Simulation summary

NaYBi6 in P4/mmm, at 3 GPa; DFT (PBEsol); DOS within ~0.2 eV of EF: 0.459 states/eV per atom
orthorhombic MgVCrO4 in Imma; PET-OMat-S (machine-learned potential); softest optical mode frequency at q = 0 (negative if unstable): 180.8 cm-1
fluorite PrO2 in Fm-3m, at 4 GPa; PET-OMat-S (machine-learned potential) (remark: without LO-TO splitting); top zone-centre optical mode: 396 cm-1
monoclinic Sn2S3Se in Cm, at p = 6 GPa; PBE+D3(BJ) (remark: doubtful); electron effective mass m*: 0.24 mₑ